LiAlO2 in P41212, (001) surface, 7.8 Å film by PBEsol → electron affinity 2.54 eV
ordered InI0.5Cl0.5, two-dimensional crystal by PBE (remark: doubtful: the cell and its end members may not have kept one structure) → energy of mixing from InI and InCl as such sheets 29.96 meV/atom
AuBr, point defect S_{Br} in a sheet, 1/18 substitution by r2SCAN+D3(BJ)-ATM (remark: doubtful: the moment doesn't fit the electron count, so bands are partly filled on this k-mesh) → net spin moment of the cell 0.516 μB, largest spin moment on one atom 0.184 μB
FeB, (010) film, about 7 Å thick, with Mn for the outermost Fe by r2SCAN → net moment 1.15 μB/atom
PdPtGeSi in Pm, monoclinic by r2SCAN (remark: doubtful: it includes the strain energy of another functional's geometry) → energy of formation -0.52 eV/atom
epsilon-MoO3, two-dimensional crystal, 2 ML by r2SCAN+rVV10 → electron affinity 6.87 eV; vs experimental value: MoO3 (Pnma): electron affinity = 6.4 eV
Ca2CuO2Cl2(100) in I4/mmm, tetragonal, 5.7 Å thick layer by AM05 (remark: doubtful: it includes the strain energy of another functional's geometry) → surface energy 0.90 J/m2
In3P2As in P3m1, (11-20) surface, 6.4 Å film by r2SCAN+D3(BJ) → electron affinity 4.46 eV
LiVF3 in R3c, rhombohedral, point defect Ti_{V}, with 12.5% titanium by PBEsol → lattice constant a 5.154 Å, lattice constant c 14.05 Å, mean distance from the doped site to its 6 nearest neighbours 2.087 Å, change in volume per atom 0.608 %
LaYO3(010) in P21/m, monoclinic, 7.6 Å thick layer by LDA → calculated band gap 2.92 eV
HfPdNi2Ge2 in P4mm, tetragonal, neutral point defect Ni_{Hf}, supercell size: 24 atoms, reference: pure elements by PBEsol → defect formation energy 1.28 eV
TaPbSe2 in P-6m2 by AM05 (remark: doubtful) → density of states within about 0.2 eV of the Fermi level 0.350 states/eV per atom
fcc Au(001), 10.2 Å thick layer by PET-OMAD-S (machine-learned potential) → surface energy 1.21 J/m2; vs experimental value: Au (Fm-3m): mean surface energy = 1.39 J/m² (at melting point)
ordered Mg0.5Zn0.5Te in R3m, rhombohedral, neutral point defect Te_{Zn} (site 2 of 2), supercell size: 32 atoms, reference: pure elements by optB88-vdW (remark: doubtful: it includes the strain energy of another functional's geometry) → defect formation energy 2.58 eV
ordered W0.75Mo0.25S1.25Se0.75 in Pm, monoclinic by rev-vdW-DF2 → volume 19.0 Å³/atom
Ge2Sb2Te5(010) in Cm, monoclinic, 6.0 Å thick layer by PET-MAD-S 1.6 (machine-learned potential) → surface energy 0.08 J/m2